Computed values

HfZrIr2Co2In2 in P-4m2, -2.4% biaxial strain in (001), no Poisson relaxation by DFT (LDA) → total magnetic moment per atom 0.17 μB/atom
Ba2SnIn in Cm, -4.5% [100] uniaxial strain, lateral dimensions fixed by DFT-r2SCAN → average nearest-neighbor distance 3.138 Å, shortest In nearest-neighbour distance 2.862 Å, maximum distance from In to its first-shell neighbors 2.905 Å
Ag3PS4 (silver thiophosphate) in Pmn2_1 by GLLB-SC → hole effective mass (harmonic mean over directions) 0.969 m0
SrAl2PtO6 in R-3 by DFT-HSE06 → calculated bandgap 4.51 eV
L10 VRh by mTASK → near-Fermi-level density of states (DOS, window half-width ≈ 0.2 eV) 0.952 states/eV per atom, Fermi-surface average of vF 4.932 10⁵ m/s
TiPt7 in I4/mmm by MACE-MPA-0 (machine-learned potential) → atomic volume 15.4 Å³/atom
Ta2Co2GeSi in Pmc21 by MACE-MPA-0 (machine-learned potential) → formation enthalpy -0.58 eV atom⁻¹
MoFeIr2 in P4/mmm, +2.4% uniaxial strain along [001], other dimensions held by MACE-MPA-0 (machine-learned potential) → E(ε) − E(0) 12.24 meV/atom, uniaxial stress (tension positive) 11.35 GPa
Zn4S3Se in P-4m2 by DFT-r2SCAN → VRH shear modulus G 34.89 GPa, aggregate Young's modulus Y (VRH) 90.83 GPa, single-crystal elastic constant C11 132.7 GPa, single-crystal elastic constant C12 34.64 GPa, single-crystal elastic constant C13 62.18 GPa
Cr4Ge2CN in P-3m1, ferromagnetic (11-20) planes stacked antiferromagnetically by DFT-PBEsol → near-Fermi-level density of states (DOS, window half-width ≈ 0.4 eV) 0.874 states/eV per atom, largest local magnetic moment (spin contribution) 1.072 μ_B, energy relative to the FM-initialized state -7.65 meV per Cr atom
Co5Si3 in Cmmm by DFT-PBEsol → near-Fermi-level density of states (DOS, window half-width ≈ 0.2 eV) 0.565 states/eV per atom, spin polarization near the Fermi level 2.34 %, largest local magnetic moment (spin contribution) 0.364 μ_B
RhPd3 in Pmmn, lattice parameters set to RhNi3 values by DFT-PBEsol → θD from elastic constants 464.0 K
3R-LaCuO2, biaxial ε∥ = +1.5%, (11-20) plane by vdW-DF (remark: doubtful) → hole effective mass (harmonic mean over directions) 2.281 m0
ZrMo3Se2Te6 in P3m1 by DFT-HSE06 → calculated bandgap 0.00 eV
MnFe4Pt3 in Pm by DFT-r2SCAN → atomic volume 13.7 Å³/atom
Mn3FeV2Al2 in Fmmm by DFT-r2SCAN (remark: doubtful) → atomic volume 13.6 Å³/atom